Simulation summary

Mg7Hg2 [P-3m1]; DFT (r2SCAN); mean atomic volume: 21.4 A^3/atom
ThFe2SiC [Cmcm]; DFT (PBEsol); shear elastic modulus: 94 GPa; E-modulus: 243 GPa
Ca3PdN [Pnma]; DFT (r2SCAN); mean atomic volume: 21.7 A^3/atom
Sr3Ga2O6 [R-3c]; hybrid DFT (HSE06); calculated lowest direct bandgap: 4.57 eV; calculated band gap with SOC: 4.57 eV; density ρ: 4.65 g/cm3; decomposition energy ΔEd (compound minus competing phases): 20 meV/atom
gray tin (Sn), treated as non-magnetic; r2SCAN+rVV10; shear elastic modulus: 25.7 GPa; E-modulus: 64.9 GPa; vs experimental value: Sn (I41/amd): Young's modulus 44.3 GPa (tensile); Sn (tetragonal, I41/amd): shear modulus 20.4 GPa (polycrystal)
RuPt2 [Immm]; DFT (r2SCAN); mean atomic volume: 14.8 A^3/atom
TiAl3-type TaNi3, (110) surface, treated as non-magnetic; DFT (r2SCAN); γ_surf: 2.95 J/m^2
Ba2Lu2O5 [Pbam]; DFT (r2SCAN); E_form: -3.38 eV/atom